Within DFT-r2SCAN, intermetallic TiNi₆Cu (space group No. 123) is found to have a Fermi-level DOS projected onto Ti 3d orbitals (per eV per Ti atom) of 0.39, a Fermi-level DOS projected onto Ni 3d orbitals (per eV per Ni atom) of 0.82 and a Fermi-level DOS projected onto Cu 3d orbitals (per eV per Cu atom) of 0.32.
Within DFT-r2SCAN, ordered Ba₀.₂₅Ca₀.₇₅Mg₂ (space group No. 160) is found to have a Fermi-level DOS projected onto Ba 5d orbitals (per eV per Ba atom) of 1.50 and a Fermi-level DOS projected onto Ca 3d orbitals (per eV per Ca atom) of 0.85.
intermetallic YZrAu₄Zn₂ (space group No. 123) was studied in DFT-r2SCAN, where its Fermi-level DOS projected onto Y 4d orbitals (per eV per Y atom) equals 0.89, its Fermi-level DOS projected onto Zr 4d orbitals (per eV per Zr atom) equals 1.29, its Fermi-level DOS projected onto Au 5d orbitals (per eV per Au atom) equals 0.10 and its Fermi-level DOS projected onto Zn 3d orbitals (per eV per Zn atom) equals 0.006.
intermetallic Hf₄CuGa (space group No. 124) was studied in DFT-r2SCAN, where its Fermi-level DOS projected onto Hf 5d orbitals (per eV per Hf atom) equals 1.26, its Fermi-level DOS projected onto Cu 3d orbitals (per eV per Cu atom) equals 0.13, its Fermi-level DOS projected onto Ga 4s orbitals (per eV per Ga atom) equals 0.051 and its Fermi-level DOS projected onto Ga 4p orbitals (per eV per Ga atom) equals 0.34.
Within r2SCAN+rVV10, UV2Se6 (space group C2/m) is found to have a Fermi-level DOS projected onto U 6d orbitals (per eV per U atom) of 0.066, a Fermi-level DOS projected onto U 5f orbitals (per eV per U atom) of 0.45, a Fermi-level DOS projected onto V 3d orbitals (per eV per V atom) of 1.82 and a Fermi-level DOS projected onto Se 4p orbitals (per eV per Se atom) of 0.13.
Within DFT-r2SCAN, scandium manganese zinc carbide (Sc₄Mn₂Zn₃C₃) (space group No. 15) is found to have a Fermi-level DOS projected onto Sc 3d orbitals (per eV per Sc atom) of 0.31, a Fermi-level DOS projected onto Mn 3d orbitals (per eV per Mn atom) of 0.34, a Fermi-level DOS projected onto Zn 3d orbitals (per eV per Zn atom) of 0.006 and a Fermi-level DOS projected onto C 2p orbitals (per eV per C atom) of 0.083.
intermetallic Sc₃AgIn₂ (space group No. 123) was studied in DFT-r2SCAN, where its Fermi-level DOS projected onto Sc 3d orbitals (per eV per Sc atom) equals 0.86, its Fermi-level DOS projected onto Ag 4d orbitals (per eV per Ag atom) equals 0.066, its Fermi-level DOS projected onto In 5s orbitals (per eV per In atom) equals 0.013 and its Fermi-level DOS projected onto In 5p orbitals (per eV per In atom) equals 0.20.
Within DFT-r2SCAN, Hf4Co2In3Ga2 (space group P2/m) is found to have a Fermi-level DOS projected onto Hf 5d orbitals (per eV per Hf atom) of 0.43, a Fermi-level DOS projected onto Co 3d orbitals (per eV per Co atom) of 0.29, a Fermi-level DOS projected onto In 5s orbitals (per eV per In atom) of 0.018, a Fermi-level DOS projected onto In 5p orbitals (per eV per In atom) of 0.18, a Fermi-level DOS projected onto Ga 4s orbitals (per eV per Ga atom) of 0.016 and a Fermi-level DOS projected onto Ga 4p orbitals (per eV per Ga atom) of 0.19.
Within DFT-r2SCAN, vanadium nitride (V₃₂N₃) (space group No. 10) is found to have a Fermi-level DOS projected onto V 3d orbitals (per eV per V atom) of 1.06 and a Fermi-level DOS projected onto N 2p orbitals (per eV per N atom) of 0.063.
ErNiBC (space group No. 129) was studied in DFT-r2SCAN, where its Fermi-level DOS projected onto Er 5d orbitals (per eV per Er atom) equals 0.18, its Fermi-level DOS projected onto Ni 3d orbitals (per eV per Ni atom) equals 0.19, its Fermi-level DOS projected onto B 2p orbitals (per eV per B atom) equals 0.10 and its Fermi-level DOS projected onto C 2p orbitals (per eV per C atom) equals 0.093.
intermetallic MnAu₆Zn₂ (space group No. 12) was studied in DFT-r2SCAN, where its Fermi-level DOS projected onto Mn 3d orbitals (per eV per Mn atom) equals 0.26, its Fermi-level DOS projected onto Au 5d orbitals (per eV per Au atom) equals 0.061 and its Fermi-level DOS projected onto Zn 3d orbitals (per eV per Zn atom) equals 0.005.
Within DFT-r2SCAN, yttrium scandium zirconium arsenide (YSc₂ZrAs₄) (space group No. 10) is found to have a Fermi-level DOS projected onto Y 4d orbitals (per eV per Y atom) of 0.23, a Fermi-level DOS projected onto Sc 3d orbitals (per eV per Sc atom) of 0.29, a Fermi-level DOS projected onto Zr 4d orbitals (per eV per Zr atom) of 0.62, a Fermi-level DOS projected onto As 4s orbitals (per eV per As atom) of 0.003 and a Fermi-level DOS projected onto As 4p orbitals (per eV per As atom) of 0.080.